Simulation summary

kyanite (Al2SiO5) (space group P-1), neutral O vacancy (site 5 of 10), 32-atom cell, from the pure elements
functional: MACE-MPA-0 (machine-learned potential)
formation energy: 7.40 eV

trigonal tellurium (space group P3121, no. 152), neutral Te self-interstitial (Te(i)), 27-atom host supercell, chemical potentials taken from the elemental phases
functional: PBE+D3(BJ)
formation energy: 2.49 eV

NbSiC2 (space group P63mc, no. 186), neutral C on the Si site (C(Si)), 32-atom host supercell, chemical potentials taken from the elemental phases
functional: DFT-r2SCAN
formation energy: 4.43 eV

willemite-II Si3N4 (space group I-43d), neutral H interstitial, 28-atom cell, Si-rich
functional: DFT-PBE
formation energy: 3.20 eV

CsMnSb (space group P4/nmm), neutral Sb vacancy, 24-atom cell, from the pure elements
functional: DFT-PBEsol
formation energy: 3.35 eV

Ge2PbC3 (space group P3m1, no. 156), neutral interstitial O atom (O(i)), 24-atom host supercell, chemical potentials taken from the elemental phases
functional: MACE-MPA-0 (machine-learned potential)
remark: doubtful: it relaxed to a cell whose proportions differ from the given one's by over 8%
formation energy: -1.50 eV

GaAl2Sb3 (space group P3m1, no. 156), neutral Ga on the Al site (Ga(Al)) (site 2 of 2), 24-atom host supercell, chemical potentials taken from the elemental phases
functional: LAK
remark: doubtful: it includes the strain energy of another functional's geometry
formation energy: -0.09 eV

InGaAlP3 (space group P3m1, no. 156), neutral Ga on the P site (Ga(P)) (next to 1 Al and 3 Ga), 24-atom host supercell, chemical potentials taken from the elemental phases
functional: DFT-PBE
remark: doubtful
formation energy: 2.30 eV

CoNi2B3 (space group Amm2, no. 38), neutral B vacancy defect (v(B)) (site 3 of 4), 36-atom host supercell, chemical potentials taken from the elemental phases
functional: DFT-PBE
formation energy: 0.28 eV

TaNbN (space group P3m1, no. 156), neutral interstitial H atom (H(i)), 27-atom host supercell, chemical potentials taken from the elemental phases
functional: DFT-PBEsol
formation energy: -0.05 eV

HgZn4Te5 (space group Cm, no. 8), neutral Zn vacancy defect (v(Zn)) (site 4 of 4), 30-atom host supercell, chemical potentials taken from the elemental phases
functional: MACE-MPA-0 (machine-learned potential)
formation energy: 1.85 eV

InAs (indium arsenide) (space group P3m1, no. 156), neutral In self-interstitial (In(i)), As-rich limit, 36-atom supercell
functional: DFT-r2SCAN
remark: doubtful: it includes the strain energy of another functional's geometry
formation energy: 3.05 eV

C14 W2Ni3Si, neutral Ni vacancy defect (v(Ni)), 36-atom host supercell, chemical potentials taken from the elemental phases
functional: DFT-PBE
formation energy: 1.80 eV

half-Heusler yttrium platinum antimonide, neutral Sb vacancy defect (v(Sb)), 24-atom host supercell, chemical potentials taken from the elemental phases
functional: r²SCAN+SOC
formation energy: 3.74 eV

C15 SrPd2, neutral Pd vacancy defect (v(Pd)), Pd-rich limit, 24-atom supercell
functional: DFT (LDA)
remark: doubtful: it includes the strain energy of another functional's geometry
formation energy: 1.98 eV

θ-Al2Cu, neutral Al vacancy defect (v(Al)), Cu-rich limit, 24-atom supercell
functional: DFT-PBEsol
formation energy: 1.19 eV

beta-diniobium nitride (space group P-31m, no. 162), neutral N vacancy defect (v(N)) (site 2 of 2), Nb-rich limit, 27-atom supercell
functional: DFT-PBE
remark: doubtful: it includes the strain energy of another functional's geometry
formation energy: 0.87 eV

Li2CdGeO4 (space group C2221, no. 20), neutral Cd vacancy defect (v(Cd)), 32-atom host supercell, chemical potentials taken from the elemental phases
functional: RPBE+D3
remark: doubtful: it includes the strain energy of another functional's geometry
formation energy: 5.52 eV

Mg2HfSiO6 (space group R3), neutral Mg-on-Si antisite, 40-atom cell, from the pure elements
functional: DFT-PBE
remark: doubtful: it includes the strain energy of another functional's geometry
formation energy: 5.40 eV

Sc3AlN4 (space group C2/m), neutral N vacancy (next to 1 Al and 5 Sc), 32-atom cell, from the pure elements
functional: DFT-r2SCAN
formation energy: 4.10 eV

Sn2GeSi5 (space group Cmm2, no. 35), neutral Ge on the Sn site (Ge(Sn)), 32-atom host supercell, chemical potentials taken from the elemental phases
functional: DFT-r2SCAN
formation energy: -0.29 eV

Si (silicon) (space group I41/amd, no. 141), neutral interstitial O atom (O(i)), biaxially strained by +1% in the (001) plane, supercell of 32 atoms, pure-element chemical potentials
functional: DFT-PBE
formation energy: -2.51 eV

Mg (magnesium) (space group Fm-3m, no. 225), neutral lattice vacancy (v(Mg)), 36-atom host supercell, chemical potentials taken from the elemental phases
functional: EAM (force field)
formation energy: 0.85 eV
experiment: Mg (P63/mmc): vacancy formation energy 85.8 kJ/mol

ZrTiNbN3 (space group Imm2, no. 44), neutral Zr vacancy defect (v(Zr)), 30-atom host supercell, chemical potentials taken from the elemental phases
functional: DFT (LDA)
remark: doubtful: it includes the strain energy of another functional's geometry
formation energy: 3.35 eV

Sc2InAlO6 (space group R3, no. 146), neutral O self-interstitial (O(i)), 40-atom host supercell, chemical potentials taken from the elemental phases
functional: DFT (LDA)
remark: doubtful: it includes the strain energy of another functional's geometry
formation energy: 1.01 eV

Na3Cl2Br (space group P-6m2, no. 187), neutral Na vacancy defect (v(Na)) (next to 6 Cl), 24-atom host supercell, chemical potentials taken from the elemental phases
functional: DFT-r2SCAN
remark: doubtful: it includes the strain energy of another functional's geometry
formation energy: 4.69 eV

cubic tungsten trioxide, neutral O self-interstitial (O(i)), O-rich limit, 32-atom supercell
functional: DFT-r2SCAN
formation energy: 3.43 eV

Ta2NbC3 (space group P-3m1, no. 164), neutral Nb on the Ta site (Nb(Ta)), 24-atom host supercell, chemical potentials taken from the elemental phases
functional: DFT-PBEsol
formation energy: 0.05 eV

In4PAs3 (space group R3m, no. 160), neutral In vacancy defect (v(In)) (site 4 of 4), 32-atom host supercell, chemical potentials taken from the elemental phases
functional: MACE-MPA-0 (machine-learned potential)
formation energy: 2.02 eV

InAlAsSb (space group R3m, no. 160), neutral Al vacancy defect (v(Al)), 28-atom host supercell, chemical potentials taken from the elemental phases
functional: DFT-PBEsol
formation energy: 0.95 eV

GaAs (gallium arsenide) (space group I-4m2, no. 119), neutral Ga vacancy defect (v(Ga)), -2% biaxial (001) strain, 32-atom supercell, As-rich conditions
functional: DFT-PBE
remark: doubtful
formation energy: 2.39 eV

InAl5P6 (space group P3m1), neutral Al vacancy (site 1 of 5), 48-atom cell, from the pure elements
functional: rSCAN
remark: doubtful: it includes the strain energy of another functional's geometry
formation energy: 5.06 eV